Computed values

## N(CH$_{3}$)$_{2}$* → CH$_{3}$NCH$_{2}$* + H* on C-precovered, Al-terminated Al$_{3}$Ti(110) (11.4 C/nm²), in-plane cell area 1.4 nm²
r2SCAN+rVV10//rev-vdW-DF2 results
remark: not checked against measurements; the surface itself rearranges; an adsorbed state may be short-lived; may include a further rebuilding of the surface
reaction energy (each species adsorbed separately): 0.35 eV

## (101)-oriented alpha-cristobalite SiO$_{2}$ with 4.9 Q3 Si-OH surface sites per nm², gain peak (mostly the C-O stretch of CO bonded to Ru; the higher in wavenumber of 2 such) in the infrared difference spectrum (after less before, reacting groups only, field normal to the surface, 20 cm-1 line width) of the step Ru(chd)(CO)3 → Ru(chd)(CO)2* + CO (chd = 1,3-cyclohexadiene), in-plane cell area of 1.6 nm²
r2SCAN+rVV10 results
remark: such values missed their lab check in r2SCAN+rVV10; the product may have lower forms
harmonic wavenumber: 1998 cm-1

## Ru (space group P6$_{3}$/mmc), (0001) cleavage through a layer of substitutional Ge on Ru sites, Γ_Ge = 3.95 nm⁻² (1 per 4 primitive 2D cells), cell charge q = 0, cleaved between atomic planes spaced by 2.13 Å
r2SCAN+rVV10 on r2SCAN geometries results
remark: not checked against measurements; r2SCAN probably overstates the clean faces' magnetism
change in the rigid work of separation per Ge atom (from the pure crystal's): -1.74 eV
peak traction (in rigid separation, estimated at r2SCAN's peak opening): 35.8 GPa
relative change in the peak traction (from the pure crystal's, estimated at r2SCAN's peak opening): -14.8 %

## t-Hf$_{0.5}$Zr$_{0.5}$O$_{2}$:Zn (P42/nmc) with 3.12% Zn on the cation sublattice and 1.56% charge-compensating V_O on the O sublattice, on a (111) polar-phase template at +2% epitaxial strain, in its own energetically favored orientation, one Zr$_{16}$Hf$_{15}$ZnO$_{63}$ quasirandom configuration
r2SCAN+rVV10 results
remark: not checked against measurements; the tetragonal cell is distorted, and is tetragonal only on average
shortest edge of the pseudocubic cell: 5.087 Å
middle edge of the pseudocubic cell: 5.099 Å
longest edge of the pseudocubic cell: 5.221 Å

## free-standing AlN (100) thin film of 6 cation layers (body-centred tetragonal, P42/mnm), hkl for a 5.3 × 5.3 × 3.1 Å cell, 2×1 in-plane cell, +3 H$_{2}$O per face per 33 Å²
r2SCAN+rVV10 results
remark: not checked against measurements
change from the bulk in the spacing between cation layers 1 and 2 (counted from the surface, mean of both faces): 0.4 %
change from the bulk in the spacing between cation layers 2 and 3 (counted from the surface, mean of both faces): -0.3 %
change from the bulk in the spacing between cation layers 3 and 4 (counted from the surface, mean of both faces): -0.1 %

## trisilylamine adsorbed on bare β-Si3N4(0001), coverage 0.67 × 10¹⁴ cm⁻², molecular state
r2SCAN+rVV10 results
remark: the surface is metastable, as it has a lower form; at best metastable, as a reacted form is lower in r2SCAN+rVV10
deformation energy of the surface: 0.34 eV
deformation energy of the adsorbate: 0.60 eV
interaction energy of the deformed adsorbate and surface: -3.61 eV
nonlocal dispersion term of the adsorption energy: -0.53 eV

## IrSi (space group Pnma), Os migration by the vacancy mechanism, on Ir's site, paired with a vacancy of Ir, axes b < a < c
PBEsol on r2SCAN geometries results
remark: the same calculation in r2SCAN missed its lab check; an upper bound
activation energy of diffusion at a fixed vacancy concentration: 3.06 eV

## vacant O site near the boundary between non-crystalline HfO$_{2}$ and non-crystalline Al$_{2}$O$_{3}$, 5.5 Å from interface 1 on the amorphous HfO$_{2}$ side
r²SCAN results
remark: one site in one model; a metastable level in HSE06; the same calculation in HSE06 missed its lab check
transition level above valence band of amorphous HfO2 (+1/0): 3.35 eV

## reaction Mo(cyclo[CCHCHCHCH])(Cp)* → Mo(Cp)* + cyclo[CCHCHCHCH]* on Mo/Si-terminated tetragonal MoSi2(110)
harmonic transition-state theory on r2SCAN+rVV10//rev-vdW-DF2 results
remark: the same calculation in rev-vdW-DF2 missed its lab check on barriers; the saddle has no imaginary mode on a rigid slab
log10 of the backward rate constant in s⁻¹ (300 °C, per site at unit coverages): 8.6

## interstitial H in amorphous In-Ta oxide (In:Ta = 5:1), mean over sites, Fermi level at the conduction band minimum, against ½H2
HSE results
remark: a learned potential made the glass; not checked against measurements; single trapped electrons weren't searched, and may be lower in hybrids; some of its traps are shallow in r2SCAN, and may ionise in a larger cell
formation energy (charge -1): 0.44 eV

## hydroxylated ZnO (wurtzite) (0001), 5.6 bridging OH/nm^2, reaction O-H* + Zn(acac)2 → O-Zn(acac)* + Hacac (first ligand exchange), A = 1.08 nm² per surface cell
ωB97M-V//r2SCAN+rVV10 results
remark: not checked against measurements; the polar slab has an unscreened field
reaction energy (from the separated reactants to the separated products): -0.10 eV
reaction energy (from the separated reactants to the adsorbed products, before desorption): -0.95 eV
desorption energy of the gaseous product: 0.85 eV

## breaking of the Si-O bond in a cluster model of SiO$_{2}$, Si(OH)$_{2}$F-OSi(OH)$_{3}$, on reaction with H$_{3}$PO$_{4}$ in the aqueous phase, extra explicit waters: 6, etchant: 1 M, mechanism: associative, path: alternative to the lowest found
LC-ωPBE-D3(BJ)/SMD//B3LYP-D4 results
remark: this method missed its lab check
Gibbs energy barrier at 25 °C (largest rise from the reactants or any minimum reached first): 51.8 kJ/mol